Relaxed structures from a DFT study of Pd on Pt's site at the 1/2⟨110⟩ 60° dislocation in Pt (Fm-3m)

They can include metastable forms and reference structures, such as a clean host or a free molecule. Learned potentials proposed many of the starting structures, and made any amorphous part.

The defect in the dipole's cell (PdPt629), relaxed in PBEsol with the first 423 atoms held:
630
Lattice="42.2779 0 -0.6929 1.1936 27.1104 0.6847 0 0 8.3149" pbc="T T T"
Pt 19.886 1.14 -0.294
Pt 40.86 10.074 -0.264
Pt 42.398 12.442 -0.335
Pt 14.929 1.365 -0.198
Pt 28.166 5.28 -0.194
Pt 23.306 5.441 -0.23
Pt 25.012 7.633 -0.173
Pt 39.349 7.726 -0.17
Pt 36.134 9.88 -0.16
Pt 37.696 12.225 -0.211
Pt 41.211 3.319 -0.053
Pt 33.006 5.25 -0.098
Pt 37.839 5.403 -0.083
Pt 29.799 7.508 -0.136
Pt 34.577 7.553 -0.115
Pt 31.403 9.778 -0.118
Pt 26.667 9.852 -0.117
Pt 39.685 1.034 0.012
Pt 23.578 12.271 -0.046
Pt 20.491 14.74 0.061
Pt 6.497 8.136 0.16
Pt 19.104 19.406 0.208
Pt 3.283 10.302 0.276
Pt 1.832 7.935 0.397
Pt 19.376 26.111 0.375
Pt 3.902 3.552 0.641
Pt 0.425 5.613 0.55
Pt 2.385 1.282 0.67
Pt 5.384 5.79 0.67
Pt 7.409 1.505 0.841
Pt 42.799 23.824 0.782
Pt 17.409 1.259 1.143
Pt 40.049 12.33 1.115
Pt 41.607 14.702 1.062
Pt 12.444 1.446 1.191
Pt 19.124 3.394 1.151
Pt 9.064 3.68 1.159
Pt 30.59 5.237 1.244
Pt 25.738 5.352 1.16
Pt 20.866 5.542 1.173
Pt 15.929 5.752 1.247
Pt 27.405 7.556 1.227
Pt 22.625 7.728 1.214
Pt 41.734 7.829 1.162
Pt 38.498 9.97 1.181
Pt 14.135 3.605 1.255
Pt 35.419 5.313 1.308
Pt 40.266 5.507 1.277
Pt 10.762 5.854 1.346
Pt 32.19 7.507 1.269
Pt 36.963 7.631 1.253
Pt 17.899 7.949 1.26
Pt 13.284 8.148 1.343
Pt 29.034 9.793 1.27
Pt 33.769 9.811 1.255
Pt 24.306 9.941 1.27
Pt 19.616 10.17 1.302
Pt 42.171 1.156 1.377
Pt 38.747 3.204 1.353
Pt 8.763 8.133 1.436
Pt 14.958 10.408 1.369
Pt 21.236 12.392 1.36
Pt 16.558 12.638 1.411
Pt 2.049 26.11 1.411
Pt 7.009 26.345 1.436
Pt 10.299 10.499 1.458
Pt 11.866 12.784 1.473
Pt 18.149 14.861 1.467
Pt 13.451 15.044 1.499
Pt 8.742 15.061 1.545
Pt 19.773 17.083 1.526
Pt 15.062 17.283 1.539
Pt 10.327 17.362 1.539
Pt 7.154 19.589 1.536
Pt 3.893 21.74 1.505
Pt 8.726 21.892 1.52
Pt 5.439 24.047 1.453
Pt 5.625 10.413 1.583
Pt 7.17 12.741 1.56
Pt 4.032 14.919 1.631
Pt 5.595 17.263 1.58
Pt 2.381 19.417 1.591
Pt 16.719 19.502 1.596
Pt 11.931 19.631 1.558
Pt 13.566 21.857 1.617
Pt 10.327 24.161 1.561
Pt 4.186 8.041 1.68
Pt 0.937 10.184 1.742
Pt 2.468 12.557 1.679
Pt 0.869 17.07 1.684
Pt 18.426 21.693 1.653
Pt 20.14 23.853 1.695
Pt 15.229 24.049 1.711
Pt 11.971 26.372 1.709
Pt 16.908 26.219 1.792
Pt 2.878 5.714 1.933
Pt 1.406 3.435 2.005
Pt 4.893 1.414 2.082
Pt 41.839 25.987 2.124
Pt 6.46 3.672 2.175
Pt 42.273 19.314 2.337
Pt 42.398 12.442 2.437
Pt 19.886 1.14 2.478
Pt 9.943 1.492 2.474
Pt 21.594 3.28 2.498
Pt 23.306 5.441 2.541
Pt 40.859 10.074 2.507
Pt 14.929 1.365 2.573
Pt 16.637 3.508 2.587
Pt 28.166 5.28 2.577
Pt 18.411 5.65 2.59
Pt 8.079 5.824 2.644
Pt 29.799 7.508 2.636
Pt 25.012 7.633 2.599
Pt 39.349 7.726 2.602
Pt 20.252 7.835 2.617
Pt 36.134 9.88 2.612
Pt 37.696 12.225 2.561
Pt 41.211 3.319 2.719
Pt 11.615 3.668 2.662
Pt 33.006 5.25 2.674
Pt 37.839 5.403 2.688
Pt 13.394 5.828 2.683
Pt 34.577 7.553 2.657
Pt 15.576 8.061 2.684
Pt 31.403 9.778 2.654
Pt 26.667 9.852 2.654
Pt 21.955 10.049 2.667
Pt 17.285 10.295 2.717
Pt 23.578 12.271 2.726
Pt 39.685 1.034 2.783
Pt 11.017 8.177 2.773
Pt 12.629 10.482 2.798
Pt 18.898 12.518 2.77
Pt 14.214 12.732 2.826
Pt 20.491 14.74 2.833
Pt 2.986 23.939 2.84
Pt 4.534 26.236 2.789
Pt 6.497 8.136 2.932
Pt 7.97 10.47 2.898
Pt 9.519 12.784 2.899
Pt 15.803 14.967 2.87
Pt 11.096 15.078 2.904
Pt 17.423 17.193 2.923
Pt 7.96 17.331 2.938
Pt 12.695 17.344 2.923
Pt 4.767 19.512 2.939
Pt 9.541 19.634 2.925
Pt 1.466 21.637 2.916
Pt 6.312 21.83 2.886
Pt 11.142 21.902 2.95
Pt 7.883 24.131 2.87
Pt 9.486 26.403 2.935
Pt 3.283 10.302 3.048
Pt 4.817 12.664 3.001
Pt 6.387 15.004 2.968
Pt 3.231 17.173 3.01
Pt 19.104 19.406 2.98
Pt 14.325 19.58 2.967
Pt 15.994 21.783 3.035
Pt 12.779 24.121 3.044
Pt 1.679 14.814 3.077
Pt 17.681 23.958 3.103
Pt 19.376 26.111 3.147
Pt 1.832 7.935 3.169
Pt 14.443 26.308 3.173
Pt 0.425 5.613 3.322
Pt 2.385 1.282 3.441
Pt 3.902 3.552 3.412
Pt 5.385 5.79 3.442
Pt 7.409 1.505 3.613
Pt 42.799 23.824 3.553
Pt 41.607 14.702 3.833
Pt 17.409 1.259 3.915
Pt 19.124 3.394 3.923
Pt 9.064 3.68 3.931
Pt 25.738 5.352 3.931
Pt 20.866 5.543 3.944
Pt 41.734 7.829 3.933
Pt 40.049 12.33 3.886
Pt 12.444 1.446 3.963
Pt 14.135 3.605 4.027
Pt 30.59 5.237 4.016
Pt 40.266 5.507 4.048
Pt 15.929 5.752 4.018
Pt 32.19 7.507 4.04
Pt 27.405 7.556 3.998
Pt 36.963 7.631 4.025
Pt 22.625 7.728 3.986
Pt 17.9 7.949 4.032
Pt 29.034 9.793 4.042
Pt 33.769 9.811 4.026
Pt 24.306 9.941 4.042
Pt 38.498 9.97 3.953
Pt 42.171 1.156 4.149
Pt 38.747 3.204 4.125
Pt 35.419 5.313 4.079
Pt 10.763 5.854 4.118
Pt 13.284 8.148 4.114
Pt 19.616 10.17 4.074
Pt 14.958 10.408 4.14
Pt 21.236 12.392 4.132
Pt 8.763 8.133 4.208
Pt 10.299 10.499 4.23
Pt 16.558 12.638 4.183
Pt 11.866 12.784 4.245
Pt 18.149 14.861 4.239
Pt 5.439 24.047 4.225
Pt 2.049 26.11 4.182
Pt 7.009 26.345 4.208
Pt 7.17 12.741 4.331
Pt 13.451 15.044 4.271
Pt 8.742 15.061 4.316
Pt 19.773 17.083 4.298
Pt 15.062 17.283 4.311
Pt 10.327 17.362 4.311
Pt 7.153 19.589 4.308
Pt 11.931 19.631 4.33
Pt 3.893 21.74 4.277
Pt 8.726 21.892 4.292
Pt 10.327 24.161 4.332
Pt 5.625 10.413 4.355
Pt 2.468 12.557 4.45
Pt 4.032 14.919 4.403
Pt 5.595 17.263 4.352
Pt 2.381 19.417 4.362
Pt 16.719 19.502 4.367
Pt 18.426 21.693 4.425
Pt 13.566 21.857 4.389
Pt 4.186 8.041 4.452
Pt 0.937 10.184 4.514
Pt 0.869 17.07 4.456
Pt 20.14 23.853 4.467
Pt 15.229 24.049 4.482
Pt 11.971 26.372 4.48
Pt 16.908 26.219 4.564
Pt 2.878 5.714 4.705
Pt 1.406 3.435 4.777
Pt 4.894 1.414 4.854
Pt 6.46 3.672 4.947
Pt 41.839 25.987 4.895
Pt 42.273 19.314 5.109
Pt 19.886 1.14 5.25
Pt 9.943 1.492 5.246
Pt 42.398 12.442 5.208
Pt 14.929 1.365 5.345
Pt 21.594 3.28 5.27
Pt 28.166 5.28 5.349
Pt 23.306 5.441 5.313
Pt 40.859 10.074 5.279
Pt 37.696 12.225 5.332
Pt 16.638 3.508 5.359
Pt 11.615 3.668 5.433
Pt 33.006 5.25 5.445
Pt 18.412 5.65 5.362
Pt 8.079 5.824 5.416
Pt 29.799 7.508 5.408
Pt 25.012 7.633 5.37
Pt 34.577 7.553 5.428
Pt 39.349 7.726 5.373
Pt 20.252 7.835 5.389
Pt 31.403 9.778 5.425
Pt 26.667 9.852 5.426
Pt 36.134 9.88 5.384
Pt 21.955 10.049 5.439
Pt 41.211 3.319 5.491
Pt 37.839 5.403 5.46
Pt 13.394 5.828 5.455
Pt 15.576 8.061 5.456
Pt 11.017 8.177 5.545
Pt 17.285 10.295 5.489
Pt 23.578 12.271 5.498
Pt 18.898 12.518 5.542
Pt 39.685 1.034 5.555
Pt 12.629 10.482 5.569
Pt 14.214 12.732 5.597
Pt 20.491 14.74 5.604
Pt 15.803 14.967 5.641
Pt 2.986 23.939 5.612
Pt 7.883 24.131 5.642
Pt 4.534 26.236 5.56
Pt 6.497 8.136 5.703
Pt 7.97 10.47 5.67
Pt 9.519 12.784 5.67
Pt 6.387 15.004 5.739
Pt 11.096 15.078 5.675
Pt 17.423 17.193 5.695
Pt 7.96 17.331 5.71
Pt 12.695 17.344 5.695
Pt 4.767 19.512 5.711
Pt 9.541 19.634 5.697
Pt 14.325 19.58 5.739
Pt 1.465 21.637 5.688
Pt 6.312 21.83 5.658
Pt 11.142 21.902 5.722
Pt 9.486 26.403 5.706
Pt 3.283 10.302 5.819
Pt 4.817 12.664 5.772
Pt 1.679 14.814 5.848
Pt 3.231 17.173 5.782
Pt 19.104 19.406 5.751
Pt 15.994 21.783 5.807
Pt 12.779 24.121 5.815
Pt 1.832 7.935 5.94
Pt 17.68 23.958 5.875
Pt 19.376 26.111 5.919
Pt 14.443 26.308 5.944
Pt 0.425 5.613 6.093
Pt 2.385 1.282 6.213
Pt 3.902 3.552 6.184
Pt 5.385 5.79 6.213
Pt 42.799 23.824 6.325
Pt 7.409 1.505 6.384
Pt 41.607 14.702 6.605
Pt 17.409 1.259 6.687
Pt 12.444 1.446 6.735
Pt 19.124 3.394 6.695
Pt 9.064 3.68 6.702
Pt 25.738 5.352 6.703
Pt 20.866 5.543 6.716
Pt 41.734 7.829 6.705
Pt 38.498 9.97 6.725
Pt 40.049 12.33 6.658
Pt 14.135 3.605 6.798
Pt 30.59 5.237 6.788
Pt 40.266 5.507 6.82
Pt 15.929 5.752 6.79
Pt 32.19 7.507 6.812
Pt 27.405 7.556 6.77
Pt 36.963 7.631 6.797
Pt 22.625 7.728 6.758
Pt 17.9 7.949 6.803
Pt 29.034 9.793 6.814
Pt 33.769 9.811 6.798
Pt 24.306 9.941 6.814
Pt 19.616 10.17 6.846
Pt 42.171 1.156 6.921
Pt 38.747 3.204 6.897
Pt 35.419 5.313 6.851
Pt 10.762 5.854 6.889
Pt 13.284 8.148 6.886
Pt 14.958 10.408 6.912
Pt 21.236 12.392 6.904
Pt 8.763 8.133 6.98
Pt 10.299 10.499 7.002
Pt 16.558 12.638 6.954
Pt 11.866 12.784 7.017
Pt 18.149 14.861 7.011
Pt 13.451 15.044 7.042
Pt 3.893 21.74 7.048
Pt 5.439 24.047 6.996
Pt 2.049 26.11 6.954
Pt 7.009 26.345 6.979
Pt 5.625 10.413 7.126
Pt 7.17 12.741 7.103
Pt 8.742 15.061 7.088
Pt 19.773 17.083 7.07
Pt 5.595 17.263 7.123
Pt 15.062 17.283 7.083
Pt 10.327 17.362 7.083
Pt 2.381 19.417 7.134
Pt 16.719 19.502 7.139
Pt 7.153 19.589 7.08
Pt 11.931 19.631 7.101
Pt 8.726 21.892 7.063
Pt 10.327 24.161 7.104
Pt 4.186 8.041 7.224
Pt 2.468 12.557 7.222
Pt 4.032 14.919 7.174
Pt 0.869 17.07 7.227
Pt 18.426 21.693 7.196
Pt 13.566 21.857 7.16
Pt 20.14 23.853 7.239
Pt 0.937 10.184 7.286
Pt 15.229 24.049 7.254
Pt 16.908 26.219 7.336
Pt 11.971 26.372 7.252
Pt 1.406 3.435 7.549
Pt 2.878 5.714 7.477
Pt 4.893 1.414 7.625
Pt 6.46 3.672 7.718
Pt 41.839 25.987 7.667
Pt 42.273 19.314 7.88
Pt 9.943 1.492 8.018
Pt 21.594 3.28 8.042
Pt 16.637 3.508 8.131
Pt 18.411 5.65 8.134
Pt 11.615 3.668 8.205
Pt 8.079 5.824 8.187
Pt 13.393 5.828 8.227
Pt 20.252 7.835 8.16
Pt 15.576 8.061 8.227
Pt 21.955 10.049 8.211
Pt 11.017 8.177 8.317
Pt 17.285 10.295 8.261
Pt 12.629 10.482 8.341
Pt 18.898 12.518 8.314
Pt 4.533 26.236 8.332
Pt 7.97 10.47 8.442
Pt 14.214 12.732 8.369
Pt 9.519 12.784 8.442
Pt 15.803 14.967 8.413
Pt 11.096 15.078 8.447
Pt 6.312 21.83 8.429
Pt 2.986 23.939 8.384
Pt 7.883 24.131 8.414
Pt 4.817 12.664 8.544
Pt 6.387 15.004 8.511
Pt 17.423 17.193 8.467
Pt 7.96 17.331 8.482
Pt 12.695 17.344 8.467
Pt 4.767 19.512 8.483
Pt 9.541 19.634 8.468
Pt 14.325 19.58 8.511
Pt 1.465 21.637 8.46
Pt 11.142 21.902 8.493
Pt 9.485 26.403 8.478
Pt 1.679 14.814 8.62
Pt 3.231 17.173 8.554
Pt 15.994 21.783 8.578
Pt 17.68 23.958 8.647
Pt 12.779 24.121 8.587
Pt 14.443 26.308 8.716
Pt 24.827 0.915 -0.366
Pt 29.763 0.766 -0.281
Pt 26.504 3.087 -0.284
Pt 39.26 14.588 -0.259
Pt 31.406 2.98 -0.138
Pt 28.277 12.093 -0.077
Pt 32.987 12.08 -0.124
Pt 29.862 14.353 -0.052
Pt 34.558 14.403 -0.14
Pt 34.725 0.799 -0.014
Pt 36.293 3.096 -0.031
Pt 25.169 14.498 0.011
Pt 31.43 16.641 -0.038
Pt 32.958 19.015 -0.015
Pt 26.77 16.731 0.054
Pt 22.112 16.963 0.119
Pt 28.449 18.995 0.081
Pd 31.005 21.273 0.083
Pt 23.83 19.185 0.163
Pt 25.817 21.385 0.176
Pt 20.867 21.591 0.25
Pt 27.612 23.528 0.171
Pt 29.295 25.688 0.241
Pt 32.675 23.464 0.267
Pt 22.613 23.739 0.27
Pt 24.328 25.874 0.279
Pt 34.33 25.644 0.582
Pt 36.345 21.354 0.751
Pt 37.83 23.592 0.779
Pt 39.347 25.863 0.752
Pt 41.306 21.531 0.871
Pt 27.292 0.828 1.028
Pt 22.359 1.021 1.047
Pt 39.897 19.209 1.022
Pt 24.053 3.175 1.093
Pt 38.444 16.843 1.143
Pt 28.954 3.017 1.154
Pt 35.341 12.139 1.224
Pt 36.91 14.481 1.191
Pt 32.247 0.739 1.26
Pt 33.849 3.012 1.324
Pt 30.632 12.06 1.289
Pt 25.925 12.168 1.324
Pt 32.21 14.355 1.292
Pt 33.758 16.674 1.294
Pt 35.227 19.01 1.26
Pt 37.199 0.907 1.405
Pt 27.514 14.404 1.367
Pt 22.829 14.614 1.423
Pt 29.098 16.653 1.395
Pt 30.707 18.952 1.425
Pt 24.442 16.839 1.476
Pt 26.153 19.075 1.51
Pt 28.357 21.31 1.514
Pt 30.126 23.467 1.542
Pt 21.477 19.298 1.577
Pt 33.653 21.318 1.556
Pt 23.324 21.484 1.603
Pt 25.102 23.625 1.606
Pt 26.809 25.769 1.624
Pt 31.791 25.647 1.724
Pt 21.849 25.993 1.715
Pt 35.268 23.472 2.018
Pt 36.838 25.729 2.111
Pt 40.325 23.709 2.187
Pt 38.852 21.43 2.258
Pt 24.826 0.915 2.405
Pt 40.791 16.96 2.448
Pt 29.762 0.766 2.49
Pt 26.505 3.085 2.488
Pt 39.26 14.588 2.512
Pt 37.541 19.104 2.509
Pt 31.406 2.979 2.634
Pt 32.987 12.08 2.648
Pt 34.558 14.403 2.632
Pt 36.102 16.733 2.608
Pt 36.293 3.096 2.741
Pt 28.277 12.092 2.694
Pt 29.861 14.351 2.719
Pt 31.431 16.632 2.735
Pt 34.721 0.797 2.757
Pt 25.169 14.497 2.782
Pt 26.769 16.728 2.825
Pt 32.96 19.009 2.755
Pt 22.112 16.962 2.891
Pt 28.443 18.988 2.851
Pt 23.828 19.184 2.934
Pt 30.973 21.276 2.852
Pt 25.802 21.382 2.948
Pt 27.603 23.528 2.942
Pt 20.865 21.591 3.021
Pt 32.661 23.457 3.036
Pt 22.611 23.739 3.041
Pt 29.289 25.693 3.015
Pt 24.326 25.874 3.05
Pt 34.318 25.635 3.353
Pt 36.343 21.353 3.523
Pt 39.345 25.862 3.523
Pt 41.306 21.531 3.642
Pt 37.827 23.591 3.551
Pt 27.291 0.827 3.8
Pt 22.359 1.021 3.819
Pt 39.897 19.209 3.793
Pt 28.954 3.017 3.925
Pt 24.053 3.175 3.864
Pt 38.444 16.843 3.915
Pt 32.245 0.737 4.032
Pt 35.341 12.139 3.996
Pt 36.91 14.481 3.962
Pt 35.227 19.01 4.033
Pt 33.849 3.01 4.095
Pt 30.632 12.059 4.061
Pt 25.925 12.167 4.096
Pt 27.513 14.403 4.139
Pt 32.21 14.354 4.065
Pt 33.759 16.675 4.066
Pt 37.198 0.907 4.176
Pt 22.829 14.614 4.194
Pt 29.098 16.653 4.167
Pt 24.442 16.838 4.248
Pt 30.708 18.956 4.194
Pt 26.151 19.073 4.282
Pt 21.476 19.298 4.349
Pt 28.338 21.306 4.284
Pt 33.645 21.317 4.327
Pt 30.117 23.463 4.315
Pt 23.316 21.483 4.375
Pt 25.096 23.624 4.378
Pt 26.804 25.767 4.396
Pt 31.785 25.644 4.497
Pt 21.848 25.993 4.486
Pt 35.265 23.469 4.79
Pt 36.834 25.728 4.881
Pt 38.855 21.43 5.029
Pt 40.326 23.709 4.958
Pt 24.826 0.914 5.177
Pt 40.791 16.96 5.22
Pt 29.762 0.766 5.263
Pt 26.504 3.086 5.258
Pt 39.26 14.587 5.284
Pt 37.542 19.102 5.28
Pt 31.405 2.979 5.406
Pt 32.987 12.08 5.419
Pt 34.558 14.403 5.404
Pt 36.103 16.733 5.381
Pt 34.722 0.796 5.529
Pt 36.293 3.096 5.512
Pt 28.277 12.092 5.466
Pt 29.862 14.351 5.491
Pt 31.431 16.633 5.504
Pt 32.96 19.009 5.533
Pt 25.169 14.497 5.554
Pt 26.769 16.728 5.597
Pt 28.442 18.987 5.625
Pt 30.971 21.275 5.631
Pt 22.112 16.963 5.663
Pt 23.828 19.184 5.706
Pt 25.798 21.381 5.717
Pt 27.6 23.527 5.715
Pt 20.865 21.591 5.794
Pt 32.659 23.454 5.815
Pt 22.611 23.739 5.814
Pt 29.287 25.692 5.783
Pt 24.326 25.874 5.822
Pt 34.319 25.635 6.124
Pt 36.358 21.352 6.294
Pt 37.832 23.594 6.322
Pt 39.347 25.863 6.294
Pt 41.306 21.531 6.414
Pt 27.291 0.827 6.573
Pt 22.359 1.021 6.591
Pt 24.053 3.176 6.636
Pt 39.897 19.209 6.565
Pt 28.954 3.017 6.697
Pt 36.91 14.481 6.734
Pt 38.444 16.843 6.687
Pt 32.247 0.738 6.803
Pt 30.632 12.06 6.833
Pt 35.341 12.14 6.768
Pt 32.21 14.355 6.837
Pt 33.758 16.674 6.837
Pt 35.229 19.011 6.803
Pt 37.2 0.908 6.947
Pt 33.849 3.011 6.866
Pt 25.925 12.168 6.867
Pt 27.514 14.404 6.911
Pt 29.098 16.653 6.94
Pt 22.829 14.614 6.966
Pt 24.442 16.839 7.02
Pt 30.706 18.95 6.962
Pt 26.153 19.076 7.055
Pt 21.477 19.299 7.121
Pt 28.351 21.309 7.054
Pt 33.667 21.319 7.095
Pt 23.324 21.484 7.148
Pt 30.122 23.465 7.09
Pt 25.101 23.625 7.15
Pt 26.808 25.768 7.169
Pt 31.789 25.645 7.268
Pt 21.849 25.993 7.258
Pt 35.274 23.472 7.56
Pt 40.326 23.709 7.73
Pt 36.841 25.731 7.653
Pt 38.855 21.43 7.802
Pt 40.791 16.96 7.992
Pt 37.541 19.104 8.053
Pt 36.102 16.733 8.152
